Simulation summary

Q: What does DFT-PBEsol give for the (101) surface of MnAl [I41/amd] (9.9 Å film)?
A: The mean distance to the nearest neighbour is 2.550 Å, the distance between the film's outermost nuclei is 8.919 Å and the shortest distance between two atoms is 2.528 Å.

Q: What does DFT-PBEsol give for a (010) film of Ru3Ga2Al (about 13 Å thick ({110} on the underlying cubic axes), with In for the outermost Ga)?
A: The mean distance to the nearest neighbour is 2.580 Å, the height between the outermost atoms is 11.68 Å and the distance from a replaced site to the nearest atom of the rest of the film is 2.697 Å.

Task: estimate the DFT-r2SCAN result for the AsCuOPd(100) surface [P4/nmm] (7.8 Å thick layer).
Answer: mean distance to the nearest neighbour 2.135 Å, distance between the film's outermost nuclei 7.430 Å and shortest distance between two atoms 1.834 Å

Q: What does DFT-r2SCAN give for the AuCu2Sn3(10-10) surface [P-3m1] (3.6 Å thick layer)?
A: The mean distance to the nearest neighbour is 2.594 Å, the distance between the film's outermost nuclei is 2.249 Å and the shortest distance between two atoms is 2.542 Å.

Task: estimate the DFT-r2SCAN result for the Fe3MnNi(110) surface [I4mm] (9.8 Å thick layer).
Answer: mean distance to the nearest neighbour 2.426 Å, distance between the film's outermost nuclei 8.201 Å and shortest distance between two atoms 2.350 Å

Q: What does DFT-r2SCAN give for the NTiZr2(100) surface [Immm] (6.6 Å thick layer)?
A: The mean distance to the nearest neighbour is 2.121 Å, the distance between the film's outermost nuclei is 5.101 Å and the shortest distance between two atoms is 2.042 Å.

Q: What does DFT-r2SCAN give for the (100) surface of V8Ir [I4/mmm] (13.3 Å film)?
A: The mean distance to the nearest neighbour is 2.506 Å, the distance between the film's outermost nuclei is 11.94 Å and the shortest distance between two atoms is 2.368 Å.

Task: estimate the DFT-r2SCAN result for the (110) surface of Pd2Au3CuSn6 [C2/m] (8.2 Å film).
Answer: mean distance to the nearest neighbour 2.683 Å, distance between the film's outermost nuclei 7.293 Å and shortest distance between two atoms 2.614 Å

Q: What does DFT-PBEsol give for the Al2B2Co3(100) surface [Cmmm] (7.3 Å thick layer)?
A: The mean distance to the nearest neighbour is 2.078 Å and the shortest distance between two atoms is 1.774 Å.

Q: What does DFT-r2SCAN give for the As5Cu6Sr2(101) surface [I4/mmm] (4.1 Å thick layer)?
A: The mean distance to the nearest neighbour is 2.465 Å, the distance between the film's outermost nuclei is 4.161 Å and the shortest distance between two atoms is 2.392 Å.

Q: What does DFT-r2SCAN give for the Ir7Rh2(10-10) surface [P-31m] (8.1 Å thick layer)?
A: The mean distance to the nearest neighbour is 2.596 Å, the distance between the film's outermost nuclei is 6.555 Å and the shortest distance between two atoms is 2.570 Å.

Q: What does r2SCAN+D3(BJ) give for a free-standing 2D crystal of Se3TeW2 [P2/m] (1 ML)?
A: The mean distance to the nearest neighbour is 2.560 Å, the height between the outermost atoms is 3.540 Å, the lattice constant a is 3.360 Å and the lattice constant b is 5.807 Å.

Q: What does DFT-r2SCAN give for the N2NbY(010) surface [Pnma] (8.1 Å thick layer)?
A: The mean distance to the nearest neighbour is 2.107 Å, the distance between the film's outermost nuclei is 6.492 Å and the shortest distance between two atoms is 1.967 Å.

Q: What does DFT-r2SCAN give for the Ga4Sr3(010) surface [Immm] (11.8 Å thick layer)?
A: The mean distance to the nearest neighbour is 2.849 Å, the distance between the film's outermost nuclei is 9.430 Å and the shortest distance between two atoms is 2.455 Å.

Q: What does DFT-r2SCAN give for the (110) surface of Hf2MnIr [P4/mmm] (6.7 Å film)?
A: The mean distance to the nearest neighbour is 2.716 Å, the distance between the film's outermost nuclei is 4.810 Å and the shortest distance between two atoms is 2.671 Å.

Q: What does r2SCAN+D3(BJ) give for a free-standing 2D crystal of AlInTe3 [R3m] (1 ML)?
A: The mean distance to the nearest neighbour is 2.823 Å, the height between the outermost atoms is 6.803 Å and the lattice constant a is 4.093 Å.